## oxygen interstitial (O_i) in amorphous In-Ga oxide with In:Ga = 2:1, at a site where it rests at charge 0 as a peroxide ion, with O bonded to Ga at 2.02 Å, Ga at 2.02 Å, In at 2.30 Å, and O bonded to In at 2.20 Å, In at 2.21 Å, Fermi level at the conduction band minimum, against ½O2
HISS results
remark: a learned potential made the glass; not checked against measurements, and a related check on crystals missed; a single hole may be bound too weakly; one site in one model
formation energy at charge -1: 0.21 eV

## Ru(CH₃NC(CH₃)NCH₂) moiety bound to the (0001) face of elemental ruthenium
optB88-vdW//rev-vdW-DF2 results
remark: the same calculation in rev-vdW-DF2 missed its lab check
energy of formation from Ru(s), CH₄(g), NH₃(g) and H₂(g): 4.21 eV

## SiIOH on Si-terminated tetragonal WSi₂(112)
RPBE//rev-vdW-DF2 results
remark: the same calculation in rev-vdW-DF2 missed its lab check
ΔE_form (ref. H₂O(g), SiH₄(g), HI(g), H₂(g)): -1.50 eV

## atomic N adsorbate/Ti₅Si₃(0001) (mixed Si/Ti termination)
rev-vdW-DF2 results
remark: this method missed its lab check; the program warned about an electronic state
ΔE_form (ref. NH₃(g) and H₂(g)): -1.93 eV

## cubic ZrN [#225], neutral vacant Zr site
PBEsol on r²SCAN geometries results
remark: not checked against measurements
defect formation energy with the Zr chemical potential set to bulk Zr: 3.44 eV

## interstitial F in amorphous In-Ga-Zn oxide (In:Ga:Zn = 5:1:6), at a site where it rests at charge -1 as a fluoride ion, with F bonded to Zn at 1.95 Å, Zn at 2.10 Å, Zn at 2.32 Å, Fermi level at the conduction band minimum, against ½F2
DFT (r2SCAN) results
remark: a learned potential made the glass; not checked against measurements; one site in one model
formation energy at charge -1: -2.99 eV

## Cl_O in amorphous In-Ga-Zn-O (In:Ga:Zn = 3:2:1), oxygen position formerly bound to gallium (1.97 Å) and indium (2.12, 2.19, 2.22 Å), electron chemical potential at the CBM, atomic references ½Cl₂ and ½O₂
hybrid DFT (HSE06) results
remark: a learned potential made the glass; not checked against measurements; one site in one model
formation energy at charge +1: 2.08 eV
formation energy at charge -1: 4.39 eV

## SiBr₂Cl on Si-terminated tetragonal MoSi₂(112)
r²SCAN+rVV10//rev-vdW-DF2 results
remark: the same calculation in rev-vdW-DF2 missed its lab check
ΔE_form (ref. HCl(g), SiH₄(g), HBr(g), H₂(g)): -3.72 eV

## N on O's site in amorphous In-Ga-Zn oxide (In:Ga:Zn = 2:1:1), at an O site originally bonded to Zn at 1.94 Å, In at 2.12 Å, In at 2.14 Å, In at 2.19 Å, Fermi level at the conduction band minimum, against ½N2 and ½O2
hybrid DFT (HSE06) results
remark: a learned potential made the glass; not checked against measurements, and a related check on crystals missed; a single hole may be bound too weakly; one site in one model
formation energy at charge 0: 5.12 eV

## Ti(CH₃NCH₂)(N(CH₃)₂)Cl₂ on the TiN(100) surface terminated by both N and Ti
rev-vdW-DF2 results
remark: this method missed its lab check
ΔE_f (vs. Ti(s), CH₄(g), NH₃(g), HCl(g), H₂(g)): -2.49 eV

## NH₂NH adsorbed on the Ir (211) facet
RPBE//rev-vdW-DF2 results
remark: the same calculation in rev-vdW-DF2 missed its lab check
ΔE_form (ref. NH₃(g) and H₂(g)): 1.05 eV

## hydrogen at an interstitial site near the interface of nitrided SiO₂ with the polar basal faces of 4H-SiC, 1.5 Å into the amorphous SiO2 from interface 1, the Si face, (0001), of 4H-SiC against nitrided SiO2, bonded to 1 C at charge +2, bonded to 1 C at charge -1, Fermi level at the VBM of 4H-SiC, against H2 molecules
hybrid DFT (HSE06) results
remark: one site in one model; includes a wider rearrangement of the stack; not converged with the cell's size; not checked against measurements
formation energy of the defect with charge q = +1: -2.45 eV

## adsorbed SiCl₂I on Ni/Si-terminated NiSi(111)
rev-vdW-DF2 results
remark: this method missed its lab check
ΔE_form (ref. HCl(g), SiH₄(g), HI(g), H₂(g)): -3.65 eV

## fluorine interstitial (F_i) in amorphous In-Zn oxide with In:Zn = 5:1, site of a twofold-coordinated fluoride anion at charge -1, F–Zn and F–In distances of 1.94 and 2.15 Å respectively, Fermi energy at the conduction band edge, with respect to ½F₂
DD-PBE0 results
remark: a learned potential made the glass; not checked against measurements; one site in one model
formation energy at charge -1: -3.08 eV

## orthorhombic TiSi₂ [#70], neutral vacant Si site
RPBE on r²SCAN geometries results
remark: not checked against measurements
defect formation energy with the Si chemical potential set to bulk Si: 2.34 eV

## adsorbed [Mo(acac)2] on the (321) surface of molybdenum, acac: acetylacetonate
optB88-vdW//rev-vdW-DF2 results
remark: the same calculation in rev-vdW-DF2 missed its lab check
energy of formation from Mo(s), CH₄(g), H₂O(g) and H₂(g): 4.92 eV